{"formula": "silicon (amorphous, hydrogenated, 10 at.% H, cell formula H12Si108)", "case": "reaction Si-Si + CH3OH → Si-OCH3 + H-Si of one molecule with one Si-Si bond, scission of a representative 2.36 Å Si–Si bond, attacked end attached to 4 Si, leaving end to 4 Si at 88°, 102° and 111° relative to the scissile bond", "xc": "rev-vdW-DF2 on r2SCAN+rVV10 geometries", "remark": "not checked against measurements; a learned potential made the glass; some cells of the glass have a lower form", "energy of the molecule beside the bond before it reacts (relative to the free gas and the empty glass) [eV]": 0.01}
{"formula": "SiH2Cl2 adsorbed on the Si-terminated Mo3Si(110) surface pre-covered by 17.0 O nm⁻²", "case": "1.35 nm² surface supercell", "xc": "RPBE//rev-vdW-DF2", "remark": "the same calculation in rev-vdW-DF2 missed its lab check on clean surfaces; the surface itself rearranges; the layer rearranges into a lower form than its reference; it may split as it lands; the search may have missed a lower arrangement of the layer; may include a further rebuilding of the surface", "adsorption energy (negative if bound) [eV]": 0.14}
{"formula": "4H-SiC", "sg": "P63mc, No. 186", "case": "substitutional vanadium impurity at the Si site complexed with an interstitial H atom, 4H polytype, charge -1, nearly C3v symmetry, local vibrational mode: the highest of 3, mainly a stretch of V-H", "xc": "r2SCAN", "harmonic wavenumber [cm-1]": 1780, "harmonic wavenumber (D in place of the defect's H) [cm-1]": 1275}
{"formula": "NiSi2", "sg": "Fm-3m", "case": "Al on Si's site near Si on Ni's site", "xc": "RPBE", "remark": "not checked against measurements; the real crystal may never be dilute in its defects", "formation energy relative to that of Al on Ni's site [eV]": -0.56}
{"formula": "product complex of the gas-phase protolysis Rh(acac)(cod) + HN(CH3)2 → Rh(N(CH3)2)(cod) + Hacac", "case": "singlet; Hacac: acetylacetone (enol), acac: acetylacetonate, cod: 1,5-cyclooctadiene", "xc": "r2SCAN-D4//ωB97X-D3(BJ)", "remark": "not checked against measurements", "enthalpy at 298 K relative to the separated reactants [kJ/mol]": 85.5}
{"formula": "otherwise clean InAs(110)", "case": "reaction In(CH3)2* → InCH3* + CH3* (decomposition of an adsorbed fragment; the group's CH3 moves to a surface In atom that is three or more bonds from its site, and its In atom bonds to a surface In atom that is bonded to its site) at two bonded surface atoms (In-CH3 and As-In(CH3)2), 1.57 nm² cell", "xc": "transition-state theory on r2SCAN+rVV10", "remark": "this method missed its lab check on barriers", "log10 of the rate constant of crossing the barrier in s⁻¹ (400 °C)": 7.5, "log10 of the rate constant of crossing the barrier in s⁻¹ (550 °C)": 8.3, "log10 of the rate constant of crossing the barrier in s⁻¹ (700 °C)": 8.9}
{"formula": "an N vacancy with added O near the interface of Si3N4 on the polar faces of GaN", "case": "1.4 Å into the GaN from interface 1, the Ga face, (0001), of GaN against Si3N4", "xc": "HSE06", "remark": "one site in one model; a lower state of another sort isn't counted; not checked against measurements", "binding energy (positive if bound) relative to a free O atom (charge -1 before and after) [eV]": 6.43, "binding energy (positive if bound) relative to a free O atom (Fermi level at the CBM of GaN) [eV]": 7.58}
{"formula": "a-SiOₓ (x = 1.75, Si40O70 model)", "case": "reaction Si-Si + HCl → Si-Cl + H-Si of one molecule with one Si-Si bond, in the reacted configuration of a chosen 2.29 Å Si–Si bond whose attacked Si is bonded to 3 O and 1 Si and whose leaving Si is bonded to 3 O and 1 Si at 108°, 109° and 111° to it", "xc": "r2SCAN+rVV10", "remark": "the glass is a bond-switching model", "distance from the attacked Si to the leaving Si [Å]": 3.96, "distance from the attacked Si to the molecule's Cl [Å]": 2.00, "distance from the molecule's Cl to the transferred H [Å]": 4.63, "distance from the leaving Si to the transferred H [Å]": 1.46}
{"formula": "gaseous Hf(CF3)(NMe2)3", "case": "name: tris(dimethylamido)(trifluoromethyl)hafnium", "xc": "B2GP-PLYP-D3(BJ)//ωB97X-D3(BJ)", "remark": "not checked against measurements", "vertical ionization energy [eV]": 8.39, "adiabatic ionization energy (the cation is rearranged) [eV]": 6.05}
{"formula": "the reaction SiH4* → SiH3* + H* on Si-terminated IrSi(011) (axes b < a < c) precovered with 8.9 Cl per nm²", "case": "1.57 nm² cell", "xc": "r2SCAN+rVV10//rev-vdW-DF2", "remark": "the same calculation in rev-vdW-DF2 missed its lab check on clean surfaces' barriers; any barrier to entering the layer is left out", "energy of the transition state relative to the gas-phase reactant [eV]": 0.05}
{"formula": "gaseous Si(CF3)Cl", "case": "name: chloro(trifluoromethyl)silicon", "xc": "binary-encounter-Bethe (BEB) theory on G0W0 levels//ωB97X-D3(BJ)", "remark": "not checked against measurements", "total electron-impact ionization cross section at 12 eV [Å²]": 0.238, "total electron-impact ionization cross section at 15 eV [Å²]": 1.01, "total electron-impact ionization cross section at 20 eV [Å²]": 3.03, "total electron-impact ionization cross section at 30 eV [Å²]": 6.59, "total electron-impact ionization cross section at 50 eV [Å²]": 9.91, "total electron-impact ionization cross section at 70 eV [Å²]": 11.0}
{"formula": "the aqueous cleavage of the Si-N bond of Si(OSiH3)(NH2)2-NHSiH3 (a cluster model of silicon oxynitride) by HF2⁻ with NH4⁺", "case": "3 further explicit waters, etchant at 1 mol/L, its parts already together, associative path", "xc": "ωB97M-V/SMD//B3LYP-D4", "remark": "this method missed its lab check", "electronic energy of the reactant complex relative to the separated reactants [kJ/mol]": -53.8, "electronic energy of the first transition state relative to the separated reactants (Si-F forms) [kJ/mol]": -47.9, "electronic energy of the first intermediate relative to the separated reactants (adduct) [kJ/mol]": -115.1, "electronic energy of the second transition state relative to the separated reactants (2 H transfers) [kJ/mol]": -70.0, "electronic energy of the second intermediate relative to the separated reactants (adduct) [kJ/mol]": -95.4, "electronic energy of the third transition state relative to the separated reactants (Si-F forms) [kJ/mol]": -80.4}
{"formula": "RuSi", "sg": "Pm-3m, No. 221", "case": "vacancy-assisted Nb migration, Si-site substitutional–vacancy pair, vacancy also on the Si site", "xc": "optB86b-vdW on r2SCAN geometries", "remark": "the same calculation in r2SCAN missed its lab check; may not be converged with the cell's size", "activation energy of diffusion at a fixed vacancy concentration [eV]": 3.50}
{"formula": "a-In-Ga-O (cation ratio In:Ga = 1:5)", "case": "Ga atom (bonded to 5 O at 1.87 to 2.14 Å), undefected host, quenched structure no. 3", "xc": "LAK on r2SCAN geometries", "remark": "such values missed their lab check; a learned potential made the glass", "quadrupole coupling C_Q of ⁷¹Ga [MHz]": -19.2}
{"formula": "the reaction H2O2* → OOH* + H* on Ir(111) precovered with 1.9 (EtCp) per nm²", "case": "1.61 nm² cell", "xc": "rev-vdW-DF2", "remark": "this method missed its lab check on clean surfaces' barriers; it binds differently on the clean surface; the clean surface's cell may differ in width", "energy of the transition state less that on the clean surface, both relative to the gas [eV]": -0.24}
{"formula": "amorphous Ga-Zn oxide (Ga:Zn = 1:5)", "case": "Zn atom (bonded to 5 O; 3.73 Å from the defect) at an O vacancy (charge 0; the missing O was bonded to 2 Ga and 1 Zn; nearest metals Ga at 1.3 Å, Ga at 1.5 Å, Zn at 2.6 Å, Zn at 3.1 Å and Zn at 3.1 Å)", "xc": "HSE06 on r2SCAN geometries", "remark": "such values missed their lab check; a learned potential made the glass", "quadrupole coupling C_Q of ⁶⁷Zn [MHz]": 28.9}
{"formula": "near-interface H interstitial at Al2O3 on In0.5Ga0.5As(110)", "case": "0.3 Å into the amorphous Al2O3 from interface 2, the lower (110) face of In0.5Ga0.5As against Al2O3, bonded to 1 As at charge +1, bonded to 1 As at charge -1", "xc": "r2SCAN", "remark": "one site in one model; includes a wider rearrangement of the stack; the same calculation in HSE06 missed its lab check", "effective correlation energy U (charge 0) [eV]": 0.37}
{"formula": "aqueous oxidation of the Ge-Ge bond of GeH3-GeH3 (a cluster model of germanium) by ClO⁻", "case": "3 additional explicit water molecules, 1 M etchant, single-step oxidation", "xc": "ωB97M-V/SMD//B3LYP-D4", "remark": "this method missed its lab check; only the oxidant's O transfer was searched, and its Cl transfer may be much faster; ωB97M-V's barriers for Ge and SiGe are far above those from measured etch rates", "gas-phase electronic part of the Gibbs energy barrier at 25 °C [kJ/mol]": 18.2, "continuum solvation part of the Gibbs energy barrier at 25 °C [kJ/mol]": 48.7, "zero-point part of the Gibbs energy barrier at 25 °C [kJ/mol]": 8.3, "thermal enthalpy part of the Gibbs energy barrier at 25 °C [kJ/mol]": -1.7, "entropic (-TΔS) part of the Gibbs energy barrier at 25 °C [kJ/mol]": 56.2}
{"formula": "bare Ge(100), with buckled dimers (p(2×2))", "case": "Cl atom (in Cl2Si; bonded to Si; one of 2 alike) of the adsorbed product of the step SiCl3* → SiCl2* + Cl* (earlier: Si2Cl6 dissociates at its bond to SiCl3; SiCl3 = trichlorosilyl), coverage 0.78 per nm²", "xc": "r2SCAN on r2SCAN+rVV10 geometries", "remark": "the product may have lower forms", "Bader charge of Cl (ground state) [e]": -0.73, "Bader charge of Cl (with the core hole, counting its charge) [e]": -0.01, "adsorbate's gain of Bader electrons with the core hole (which overstates the charge transfer)": 0.55, "range of the initial-state Cl 2p3/2 shifts over the like atoms (highest less lowest) [eV]": 0.15}
{"formula": "Zn4SeS3", "sg": "P-43m", "case": "Zr on Zn's site, an ordered alloy", "xc": "HSE06", "highest stable charge [e]": 2, "lowest stable charge [e]": 0.00}
{"formula": "gas-phase ligand exchange TiH(CH3)Cp2 + SiH4 → TiH2Cp2 + SiH3CH3", "xc": "ωB97M-V//ωB97X-D3(BJ)", "remark": "not checked against measurements", "activation enthalpy at 298 K (from separated reactants, singlet path) [kJ/mol]": 69.2}
{"formula": "alpha-quartz SiO2", "sg": "P3221, No. 154", "case": "substitutional B impurity at the Si site complexed with a substitutional Ge impurity at the Si site, spin magnetic moments of 1 and 0 μB in charge states -2 and -3, respectively, metastable in charge state -3", "xc": "DD-r2SCAN", "remark": "one charge is never the lowest (negative U); the pair isn't bound at some charges; an unsure charge correction; one vibration describes it poorly; such barriers missed their lab check, and real ones can be far lower", "classical capture barrier from the configuration-coordinate curves (electron capture at charge -2) [eV]": 0.27, "Marcus capture barrier (electron capture at charge -2) [eV]": 0.08}
{"formula": "zinc-blende SiGe", "sg": "F-43m", "case": "Ni on Si's site, an ordered alloy, charge +1, spin 1/2, about C3v symmetry, nucleus: Si with 4 Ge at 2.39 to 2.41 Å, 3.94 Å from the atom with the most spin, mean of 3 alike", "xc": "PBEsol on HSE06 geometries", "remark": "sensitive to the k-mesh", "net spin on the atom (in its Voronoi cell) [electrons]": 0.032}
{"formula": "monoclinic HfO2", "case": "substitutional Ir impurity at the Hf site, charge +2, spin 3/2, about C1 symmetry, nucleus: O with 1 Ir at 1.86 Å and 2 Hf at 2.17 to 2.23 Å, 1.86 Å from the atom with the most spin", "xc": "HSE06", "remark": "the ground state is unsure", "isotropic ¹⁷O hyperfine coupling a [MHz]": -8.85, "axial ¹⁷O hyperfine coupling b (A∥ = a + 2b) [MHz]": 8.66, "quadrupole coupling eQVzz/h of ¹⁷O [MHz]": -5.41, "field-gradient asymmetry η": 0.11, "net spin on the atom (in its Voronoi cell) [electrons]": 0.291, "net s spin on the atom (in its PAW sphere) [electrons]": 0.005}
{"formula": "the aqueous cleavage of the Sc-N bond of ScCl2(H2O)-NHSc(OH)2(H2O) (a cluster model of ScN) by HF", "case": "3 further explicit waters, etchant at 1 mol/L, a path on which the metal first binds the new group", "xc": "ωB97M-V/SMD//B3LYP-D4", "remark": "this method missed its lab check; the metal has fewer neighbors than in many solids, so may react far more easily than its film; the metal may hold too few waters; ωB97M-V's barriers on metals are below measured ones; forms with a further bridge, which can be much lower, were left out", "Gibbs energy barrier at 25 °C (largest rise from the reactants or any minimum reached first) [kJ/mol]": 71.9, "log10 of the Eyring rate per bond in s⁻¹ (25 °C, 1 mol/L of etchant)": 0.2}
{"formula": "a Ge dangling bond (backed by two Ge and one Si) near the interface of SiO2 on relaxed Si0.25Ge0.75(001)", "case": "0.5 Å into the Si0.25Ge0.75 from interface 2, total charge 0, reaction: Ge• + NH3 → Ge-NH2 + H", "xc": "RPBE", "remark": "one path at one site in one model; the bonds that change differ from those named; the released atom ends up bonded, not free; not checked against measurements", "reverse barrier [eV]": 0.26}
{"formula": "intermediate of the gas-phase reaction Ru(cyclo[CHCHCHCHN])(EtCp) + Si(OH)3(Si(OH)3) → Ru(cyclo[CHCHCHCHN])(Si(OH)3) + Si(OH)3(cyclo[C(CH2CH3)CHCHCHCH])", "case": "singlet, whose only reacting bonds are the old Ru-C and the new Ru-Si; second reactant: a molecular model of an oxygen vacancy, which is an Si-Si bond; surface modeled: silica", "xc": "r2SCAN-D4//ωB97X-D3(BJ)", "remark": "not checked against measurements", "enthalpy at 298 K relative to the separated reactants [kJ/mol]": -25.5}
{"formula": "reaction WH2Cp2(g) + 10 H2O(g) → W(s) + 10 CO(g) + 16 H2(g)", "xc": "RPBE//rev-vdW-DF2", "remark": "this method missed its lab check, putting depositions too far uphill", "electronic reaction energy [eV]": 13.68, "reaction free energy with each gas at 1 bar (200 °C) [eV]": 0.92, "reaction free energy with each gas at 1 bar (300 °C) [eV]": -1.06, "reaction free energy with each gas at 1 bar (400 °C) [eV]": -3.07}
{"formula": "5-fold site on the ScF3(100) surface", "case": "ligand transfer F* + Hacac → acac* + HF, which hands acac to a top Sc atom (originally bonded to 5 F), surface unit cell of 1.62 nm²", "xc": "ωB97M-V//r2SCAN+rVV10", "remark": "r2SCAN+rVV10 missed its lab check on barriers; a higher saddle may lie on the way; a lower path may exist; a more strongly bound state lies off this path", "overall barrier (largest rise from any state to a later one, desorption included) [eV]": 1.01}
{"formula": "gas-phase abstraction Sc(Me-amd)3 + OH → Sc(CH3NC(CH2)NCH3)(Me-amd)2 + H2O", "case": "Me-amd: N,N'-dimethylacetamidinate", "xc": "PW6B95-D3(BJ)//ωB97X-D3(BJ)", "remark": "the same calculation in ωB97M-V missed its lab check on transition metals' reaction enthalpies", "reaction enthalpy at 298 K [kJ/mol]": -87.5}
{"formula": "Al(CH3)2 + CHF3 abstraction channel of the gas-phase AlH(CH3)2 + CF3 reaction", "xc": "CCSD(T)//ωB97X-D3(BJ)", "reaction enthalpy at 298 K [kJ/mol]": -89.1}
{"formula": "Si-H cleavage, SiH2(GeH3)-H cluster for SiGe, OH⁻ with N(CH3)4⁺, aqueous", "case": "associative route in 1 M pre-associated etchant with 3 extra explicit solvent waters, an alternative to the lowest-lying route located", "xc": "LC-ωPBE-D3(BJ)/SMD//B3LYP-D4", "remark": "this method missed its lab check", "Gibbs energy barrier at 25 °C (largest rise from the reactants or any minimum reached first) [kJ/mol]": 73.3}